Simulation summary

Task: estimate the rev-vdW-DF2 result for an atomically thin sheet of orthorhombic Ge2SSe (Pmc2_1) (number of layers: 1) (remark: doubtful).
Answer: cell length b 4.272 Å

Task: estimate the DFT (PBE) result for a F_O center in rhombohedral sodium niobate (R3c) (substituted fraction x = 1/18) (remark: doubtful).
Answer: net spin magnetic moment per cell 0.247 μB and maximum local spin moment 0.045 μB

Task: estimate the r2SCAN meta-GGA result for monoclinic MoCr3O8 (Pm).
Answer: N(E) within ~0.4 eV of EF 0.310 states/eV per atom, electron spin polarization in an energy window around EF 70.40 % and maximum local spin moment 2.174 μB

Task: estimate the DFT-LDA result for the (001) surface of Sc2AlN3 (I4/mmm) (6.5 Å film) (remark: doubtful: it includes the strain energy of another functional's geometry).
Answer: γ_surf 1.27 J/m2

Task: estimate the optB88-vdW result for monoclinic WHfSe4 (Cm).
Answer: N(E) within ~0.2 eV of EF 0.586 states/eV per atom

Task: estimate the DFT (PBEsol) result for a (11-20) slab of trigonal TiNbCN (P3m1) (8.9-Å-thick slab).
Answer: N(E) within ~0.2 eV of EF 0.481 states/eV per atom

Q: What does DFT (PBEsol) give for rhombohedral CdZnS2 (R3m)?
A: The unit-cell edge length a is 3.939 Å and the unit-cell edge length c is 19.55 Å.

Q: What does HSE06@PBE give for a P_Al^{×} center (site 8 of 8) in monoclinic Al12P9Sb2As (Cm) (simulation box of 24 atoms)?
A: The calculated widest DOS gap near the Fermi level EF is 0.372 eV and the calculated energy gap between occupied and unoccupied states is 0.372 eV.

Q: What does DFT (PBE) give for a (010) slab of orthorhombic NbTaSi2 (Amm2) (9.8-Å-thick slab)?
A: The average nearest-neighbor distance is 2.603 Å, the film thickness measured between the outermost atomic centers is 7.992 Å and the minimum nearest-neighbour distance is 2.556 Å.

Task: estimate the r2SCAN meta-GGA result for a (100) slab of tetragonal In2AlSb3 (I-4m2) (4.6-Å-thick slab).
Answer: electron affinity 3.75 eV

Q: What does DFT (PBEsol) give for the (10-10) surface of SnGe (P63mc) (11.2 Å film, hydrogen-capped)?
A: The IP is 4.37 eV.

Q: What does PBE+D3(BJ) give for TiSnSe4 (P21/m)?
A: The unit-cell edge length a is 8.637 Å, the cell length b is 3.689 Å, the unit-cell edge length c is 8.869 Å and the angle between the a and c axes of the conventional cell is 94.54 deg.

Task: estimate the DFT (PBEsol) result for a (11-20) slab of rhombohedral Al2CS (R3m) (5.1-Å-thick slab).
Answer: average nearest-neighbor distance 1.905 Å, film thickness measured between the outermost atomic centers 3.546 Å and minimum nearest-neighbour distance 1.483 Å

Q: What does DFT (PBE) give for the (110) surface of Mn2NiZn (P4/mmm) (4.1 Å film)?
A: The average nearest-neighbor distance is 2.472 Å, the film thickness measured between the outermost atomic centers is 2.173 Å and the minimum nearest-neighbour distance is 2.418 Å.

Task: estimate the HSE06 hybrid DFT result for the (11-20) surface of ZrBeSi (P63/mmc) (7.4 Å film) (remark: doubtful: the k-points may have missed a band edge, or a crossing of bands).
Answer: electron affinity 4.34 eV

Q: What does DFT-LDA give for trigonal Ir2Pd2GeSi (P3m1)?
A: The calculated band gap Eg is 0.00 eV.